{"formula": "CrMn₂SiS₆", "sg": "R3", "case": "lattice fixed to that of Mn₂CrGeS₆", "xc": "HISS", "theoretical band gap Eg [eV]": 0.00}
{"formula": "H₆VO₃F₃", "sg": "R3m", "case": "pressurized to 3 GPa", "xc": "DFT (PBEsol)", "relative volume change [%]": -11.40}